Simulation summary

According to r²SCAN+rVV10, an inhibitor layer of pyridine (bound by pyridine → pyridine*) on monoclinic ZrO₂(1̄11), hydroxylated (4.5 bridging OH per nm²) (1.33 nm² cell) (remark: this method missed its lab check on layers' densities and losses; this layer may not form) has a θ_sat, until sites run out or further molecules gain over 0.5 eV less than the first of 3.8 molecules per nm².

According to rev-vdW-DF2//r²SCAN+rVV10, an inhibitor layer of pivalic acid (bound by tBuCOOH → C5H9O2* + ½ H2) on clean TiN(100) (1.78 nm² cell) (remark: r2SCAN+rVV10 missed its lab check on layers' densities and losses; its electronic state is in doubt) has a θ_sat, until sites run out or further molecules gain over 2.0 eV less than the first of 3.9 molecules per nm².

According to HSE06-D3(BJ)//r²SCAN+rVV10, an inhibitor layer of butyltrihydroxysilane (bound by Si(nBu)(OH)3 + NH2* → SiC4H11O3* + NH3) on amorphous Si3N4 with 4.3 NH2 and 4.3 NH per nm² (1.16 nm² cell) (remark: r2SCAN+rVV10 missed its lab check on layers' densities and losses; one patch of a glass that a learned potential made; the slab has a lower form) has a θ_sat, until sites run out or further molecules gain over 0.5 eV less than the first of 3.4 molecules per nm².

According to optB88-vdW//r²SCAN+rVV10, an inhibitor layer of (dimethylamino)trimethylsilane (bound by SiMe3(NMe2) → SiC5H14N* + ½ H2) on pristine Co(0001) (1.47 nm² cell) (remark: r2SCAN+rVV10 missed its lab check on layers' densities and losses) has a θ_sat, until sites run out or further molecules gain over 0.5 eV less than the first of 2.0 molecules per nm².

According to optB88-vdW//r²SCAN+rVV10, an inhibitor layer of phenol (bound by phenol → C6H5O* + H*, opening a bond of the surface) on methyl-functionalized amorphous SiO₂ (model of SiOCH) with 2.8 Si-CH₃/nm² and 1.4 OH/nm² (1.45 nm² cell) (remark: r2SCAN+rVV10 missed its lab check on layers' densities and losses; one patch of a glass that a learned potential made; the slab may have a lower form; this layer may not form) has a θ_sat, until sites run out or further molecules gain over 0.5 eV less than the first of 3.4 molecules per nm².

At the rev-vdW-DF2//r²SCAN+rVV10 level, an inhibitor layer of (dimethylamino)trimethylsilane (bound by SiMe3(NMe2) → SiC5H14N* + ½ H2) on pristine Ru(0001) (1.57 nm² cell) (remark: r2SCAN+rVV10 missed its lab check on layers' densities and losses) shows a θ_sat, until sites run out or further molecules gain over 1.1 eV less than the first of 1.9 molecules per nm².

At the rev-vdW-DF2//r²SCAN+rVV10 level, an inhibitor layer of trimethoxy(propyl)silane (bound by Si(nPr)(OMe)3 → SiC5H13O2* + CH2O* + ½ H2) on pristine Mo(110) (1.54 nm² cell) (remark: r2SCAN+rVV10 missed its lab check on layers' densities and losses; the first product reacted further) shows a θ_sat, until sites run out or further molecules gain over 1.5 eV less than the first of 2.0 molecules per nm².

At the rev-vdW-DF2//r²SCAN+rVV10 level, an inhibitor layer of dichlorodimethylsilane (bound by SiMe2Cl2 → SiC2H6* + 2 Cl*) on pristine W(110) (1.48 nm² cell) (remark: r2SCAN+rVV10 missed its lab check on layers' densities and losses; its electronic state is in doubt) shows a θ_sat, until sites run out or further molecules gain over 0.7 eV less than the first of 2.0 molecules per nm².

At the r²SCAN+rVV10 level, an inhibitor layer of (dimethylamino)dimethyl(octyl)silane (bound by SiMe2(nOct)(NMe2) + H* → SiC10H23* + C2H7N) on a-Al₂O₃ (7.2 OH/nm²) (1.11 nm² cell) (remark: this method missed its lab check on layers' densities and losses; one patch of a glass that a learned potential made; the slab has a lower form) shows a θ_sat, until sites run out or further molecules gain over 0.8 eV less than the first of 2.7 molecules per nm².

At the rev-vdW-DF2//r²SCAN+rVV10 level, an inhibitor layer of butylphosphonic acid (bound by BuPO3H2 → PC4H10O3* + H*) on AlN(0001), with NH2 on three in four of the top Al atoms and NH3 on the rest (1.00 nm² cell) (remark: r2SCAN+rVV10 missed its lab check on layers' densities and losses; the polar slab has an unscreened field; this layer may not form) shows a θ_sat, until sites run out or further molecules gain over 0.5 eV less than the first of 4.0 molecules per nm².

At the ωB97M-V//r²SCAN+rVV10 level, an inhibitor layer of butylphosphonic acid (bound by BuPO3H2 + OH* → PC4H10O3* + H2O) on a-HfO₂ (6.7 OH/nm²) (1.19 nm² cell) (remark: r2SCAN+rVV10 missed its lab check on layers' densities and losses; one patch of a glass that a learned potential made; sensitive to the site; some protons have moved) shows a θ_sat, until sites run out or further molecules gain over 1.2 eV less than the first of 3.3 molecules per nm².

According to RPBE//r²SCAN+rVV10, an inhibitor layer of acetic acid (bound by AcOH + OH* → C2H3O2* + H2O) on disordered RuO₂ on Ru(0001) with an OH density of 3.8 nm⁻² (ruthenium native-oxide model) (1.57 nm² cell) (remark: r2SCAN+rVV10 missed its lab check on layers' densities and losses; its electronic state is in doubt; one patch of a glass that a learned potential made; sensitive to the site) has a θ_sat, until sites run out or further molecules gain over 1.6 eV less than the first of 3.8 molecules per nm².